Computed values

Crystal  Space group  System  Functional  Remark  Result
clean TiN(100) surface  -  one impact of a neutral 25 eV Xe atom, incident along the normal, aimed at a point 0.1 Å from the highest Ti atom, on a line that passes 0.10 Å from Ti 0.2 Å below the top and 0.10 Å from N 2.2 Å below the top, slab at 0 K  r²SCAN molecular dynamics  one trajectory, not a mean  maximum depth d_max of Xe below the topmost host atom (negative above it) -0.99 angstrom; nearest approach of the impinging particle to any nitrogen atom 2.55 angstrom; nearest approach of the impinging particle to any titanium atom 1.93 angstrom; highest recoil energy among the slab's titanium atoms 7.82 eV; highest recoil energy among the slab's nitrogen atoms 2.13 eV
reaction chd* → cyclo[CH2CHCHCHCHCH]* + H* on Mo/Si-terminated tetragonal MoSi2(110)  -  chd: 1,3-cyclohexadiene  rev-vdW-DF2  this method missed its lab check; the barrier may be too low, as DFT didn't follow the whole path  barrier height from the adsorbed reactant to the transition state 1.02 eV; TS energy vs. gas-phase reactant -0.93 eV
hydroxylated β-Ga2O3(010), with 5.8 terminal OH and 5.8 bridging OH per nm²  -  reaction O-H* + GaMe2Cl → O-GaMeCl* + CH4 (first ligand exchange), 1.37 nm² cell  r²SCAN+rVV10  not checked against measurements  binding energy before reaction (negative if bound) -1.64 eV; ΔE_rxn from the separated reactants to the separated products -1.57 eV; best-site reaction energy including product desorption, from separated reactants to separated products (best of the sites found) -2.45 eV; reaction energy excluding product desorption (separated reactants to adsorbed products) -1.70 eV; desorption energy of the gaseous product 0.13 eV
perovskite BaTiO3 with 2 Ca for Ba and 2 Zr for Ti in 8 formula units  -  one quasi-random cell, stress-free, space group Cm, pseudocubic axes a ≤ b ≤ c  r²SCAN+rVV10  not checked against measurements; its symmetry isn't settled  unit cell parameter a 3.992 angstrom; lattice parameter b 3.992 angstrom; unit-cell dimension c 4.123 angstrom; formula-unit volume 65.72 Å^3; average bond angle at anions shared by neighboring octahedra 171.3 °; maximum absolute deviation of the lattice angles α, β, γ from 90° 0.4 °
MgO  -  Mg-site Sc neighboring a Mg-site vacancy, charge 0, spin 1/2, about Cs symmetry, nucleus: Sc with 6 O at 2.03 to 2.18 Å, part of the defect, 4.59 Å from the atom with the most spin  HSE  HSE06, which gave the structure, may spread the hole too far  atomic spin population (Voronoi partitioning) 0.000 electrons
a-InGaO (In:Ga = 2:1)  -  O atom (bonded to 1 In and 2 Ga; 3.04 Å from the defect) at interstitial H (charge -1; as H on metal; nearest metals In at 1.9 Å, In at 1.9 Å, Ga at 2.3 Å, In at 3.2 Å and Ga at 3.3 Å)  HSE06 on r²SCAN geometries  such values missed their lab check; a learned potential made the glass; usually not the lowest form at this charge  NQCC C_Q for ¹⁷O 3.52 MHz
the reaction NH2* + O* → NH* + OH* on Hf/N-terminated HfN(100)  -  -  harmonic transition-state theory on optB88-vdW//rev-vdW-DF2  the same calculation in rev-vdW-DF2 missed its lab check on barriers  log10 of the forward rate constant in site⁻¹ s⁻¹ at 200 °C and unit coverages 8.9; log10 of the forward rate constant in site⁻¹ s⁻¹ at 300 °C and unit coverages 9.6; log10 of the forward rate constant in site⁻¹ s⁻¹ at 400 °C and unit coverages 10.1; log10(k_rev/s⁻¹) at 300 °C, per site at unit coverages 11.6
InAlP2  P-4m2  Al-site Ru  r²SCAN with HSE06 band edges  less sure for a partly filled d or f shell; a charge may not be stable  charge-state transition level (2-/-) referenced to the VBM 2.17 eV; charge-state transition level (2-/-) under the CBM 0.10 eV